orthorhombic AgS [#64] by HSEsol -> heat of formation 0.0 eV/atom
hexagonal BaMg7Cd2 [#191] by r2SCAN meta-GGA -> magnetic moment 0.0 μ_B/atom
trigonal SrIn4As4 [#164] by GGA-PBE -> magnetic moment 0.0 μ_B/atom
trigonal CsVMo2O8 [#164] by HSE06 hybrid DFT -> electronic band gap at the HSE06 level 2.46 eV